Computed values

formula & space group & case & method & remark & length of the most stretched Ti–N bond at 33% tensile strain [Å] & length of the most stretched Ti–N bond at 36% tensile strain [Å] & length of the most stretched Ti–N bond at 39% tensile strain [Å] & length of the most stretched Ti–N bond at 42% tensile strain [Å] & length of the most stretched Ti–N bond at 45% tensile strain [Å] & length of the most stretched Ti–N bond at 48% tensile strain [Å] \\
\hline
TiN & Fm-3m, No. 225 & uniaxial deformation normal to the (111) planes, Poisson effect suppressed & r2SCAN & past the first instability in r2SCAN & 2.371 & 2.397 & 2.422 & 2.448 & 2.474 & 2.500 \\